Calculated properties

At the r²SCAN+rVV10 level, C4O4Ru in Ibam, no. 72 shows a highest Γ-point phonon frequency without LO–TO splitting of 2177 cm^-1, a wavenumber of the most intense Raman band in the 120–400 cm⁻¹ region of 162 cm^-1, a Raman efficiency of the most intense line between 120 and 400 cm⁻¹ of 127.9 10⁻⁹ per cm and steradian, a fraction of the full spectrum's integrated Raman intensity due to the strongest line from 120 to 400 cm⁻¹ of 10 % and a combined scattering efficiency of all Raman peaks from 120 to 400 cm⁻¹ (longitudinal optical phonons omitted) of 175.9 10⁻⁹ per cm and steradian. According to r²SCAN, CoGe3La in I4mm, no. 107 has a highest Γ-point phonon frequency without LO–TO splitting of 269 cm^-1, a lowest optic-mode frequency ω_opt,min of 105 cm^-1 and a frequency ω for in-phase motion of lanthanum and its periodic copies of 109.9 cm^-1. At the r²SCAN level, C2Ta2Zr in Immm, no. 71 shows a highest Γ-point phonon frequency without LO–TO splitting of 645 cm^-1, a lowest optic-mode frequency ω_opt,min of 152 cm^-1 and a r.m.s. frequency √⟨ω²⟩ of the vibrational modes of 410 cm^-1. According to r²SCAN, Mg3V2O8 in Cmce has a highest Γ-point phonon frequency without LO–TO splitting of 926 cm^-1, a wavenumber of the most intense Raman band in the 700–1400 cm⁻¹ region of 883 cm^-1, a Raman efficiency of the most intense line between 700 and 1400 cm⁻¹ of 255.4 10⁻⁹ per cm and steradian, a fraction of the full spectrum's integrated Raman intensity due to the strongest line from 700 to 1400 cm⁻¹ of 45 % and a combined scattering efficiency of all Raman peaks from 700 to 1400 cm⁻¹ (longitudinal optical phonons omitted) of 300.1 10⁻⁹ per cm and steradian. At the r²SCAN level, C4CdO4 in I4/mcm, no. 140 shows a highest Γ-point phonon frequency without LO–TO splitting of 1814 cm^-1. At the r²SCAN+rVV10 level, BeClH in Immm, no. 71 shows a highest Γ-point phonon frequency without LO–TO splitting of 1767 cm^-1, a wavenumber of the most intense Raman band in the 120–400 cm⁻¹ region of 326 cm^-1, a Raman efficiency of the most intense line between 120 and 400 cm⁻¹ of 49.1 10⁻⁹ per cm and steradian, a fraction of the full spectrum's integrated Raman intensity due to the strongest line from 120 to 400 cm⁻¹ of 16 % and a combined scattering efficiency of all Raman peaks from 120 to 400 cm⁻¹ (longitudinal optical phonons omitted) of 59.2 10⁻⁹ per cm and steradian. According to r²SCAN+U, CuNiMnO4 in Imma has a highest Γ-point phonon frequency without LO–TO splitting of 670 cm^-1, a fraction of the total IR intensity in the strongest line of 35 %, an IR intensity of the strongest mode of 1569 km/mol per formula unit, a total IR intensity per unit volume of 63.54 km/mol per Å³ and a wavenumber of the most intense infrared absorption band of 429 cm^-1. At the r²SCAN level, Ca2Cu3Si5 in Pm, no. 6 shows a highest Γ-point phonon frequency without LO–TO splitting of 417 cm^-1, a lowest optic-mode frequency ω_opt,min of 55 cm^-1 and a frequency ω for in-phase motion of calcium and its periodic copies of 180.7 cm^-1. According to r²SCAN, YNiC2 in Amm2 has a highest Γ-point phonon frequency without LO–TO splitting of 1362 cm^-1, a lowest optic-mode frequency ω_opt,min of 196 cm^-1 and a frequency ω for in-phase motion of yttrium and its periodic copies of 147.9 cm^-1. At the r²SCAN level, Hf3N4Sc in Pm-3m, no. 221 shows a highest Γ-point phonon frequency without LO–TO splitting of 510 cm^-1, a lowest optic-mode frequency ω_opt,min of 150 cm^-1 and a frequency ω for in-phase motion of scandium and its periodic copies of 298 cm^-1. According to r²SCAN+U, CuHgMg14O16 in Pmmm, no. 47 has a highest Γ-point phonon frequency without LO–TO splitting of 666 cm^-1, a fraction of the total IR intensity in the strongest line of 28 %, an IR intensity of the strongest mode of 5594 km/mol per formula unit, a total IR intensity per unit volume of 63.30 km/mol per Å³ and a wavenumber of the most intense infrared absorption band of 361 cm^-1. At the r²SCAN+U level, NiO12P4Zn in C2/c, no. 15 shows a highest Γ-point phonon frequency without LO–TO splitting of 1339 cm^-1, a fraction of the total IR intensity in the strongest line of 21 %, an IR intensity of the strongest mode of 2706 km/mol per formula unit, a total IR intensity per unit volume of 60.71 km/mol per Å³ and a wavenumber of the most intense infrared absorption band of 997 cm^-1. According to r²SCAN, Mg3O6Te in R-3, no. 148 has a highest Γ-point phonon frequency without LO–TO splitting of 778 cm^-1, a wavenumber of the most intense Raman band in the 120–400 cm⁻¹ region of 250 cm^-1, a Raman efficiency of the most intense line between 120 and 400 cm⁻¹ of 9.9 10⁻⁹ per cm and steradian, a fraction of the full spectrum's integrated Raman intensity due to the strongest line from 120 to 400 cm⁻¹ of 3 % and a combined scattering efficiency of all Raman peaks from 120 to 400 cm⁻¹ (longitudinal optical phonons omitted) of 25.6 10⁻⁹ per cm and steradian. At the r²SCAN level, CaCu8Ni4 in I4/mmm, no. 139 shows a highest Γ-point phonon frequency without LO–TO splitting of 341 cm^-1, a lowest optic-mode frequency ω_opt,min of 102 cm^-1 and a frequency ω for in-phase motion of calcium and its periodic copies of 193.3 cm^-1. Measurements on NbO4Y (C2/c) find a highest zone-centre phonon of 832 cm⁻¹ (M fergusonite (monoclinic), Raman-active modes only, Raman spectroscopy). According to r²SCAN, fergusonite NbO4Y has a highest Γ-point phonon frequency without LO–TO splitting of 811 cm^-1, a Raman efficiency of the most intense line between 120 and 400 cm⁻¹ of 264.9 10⁻⁹ per cm and steradian, a fraction of the full spectrum's integrated Raman intensity due to the strongest line from 120 to 400 cm⁻¹ of 21 % and a combined scattering efficiency of all Raman peaks from 120 to 400 cm⁻¹ (longitudinal optical phonons omitted) of 751.2 10⁻⁹ per cm and steradian. At the r²SCAN+U level, CrNbO4 in I4_1md, no. 109 shows a highest Γ-point phonon frequency without LO–TO splitting of 828 cm^-1, a fraction of the total IR intensity in the strongest line of 22 %, an IR intensity of the strongest mode of 2043 km/mol per formula unit, a total IR intensity per unit volume of 141.78 km/mol per Å³ and a wavenumber of the most intense infrared absorption band of 337 cm^-1.